{"formula": "Sr2FeGeN", "sg": "P21/m", "xc": "r2SCAN", "shortest Fe–N bond length [angstrom]": 1.75, "shortest Fe–Ge bond length [angstrom]": 2.37, "shortest Sr–N bond length [angstrom]": 2.57}
{"formula": "Zr₃CoZn", "sg": "C2/m", "xc": "r2SCAN", "average net Bader charge per Zr atom [e]": 1.03, "average net Bader charge per Co atom [e]": -1.83, "average net Bader charge per Zn atom [e]": -1.26}
{"formula": "LuPu₂O₄", "sg": "Fd3̄m", "xc": "r2SCAN+U", "average net Bader charge per Lu atom [e]": 2.11, "average net Bader charge per Pu atom [e]": 1.78, "average net Bader charge per O atom [e]": -1.42}
{"formula": "Ti3Pt4Bi2Sb2", "sg": "I-42m", "xc": "r2SCAN", "cell volume per atom [Å3/atom]": 22}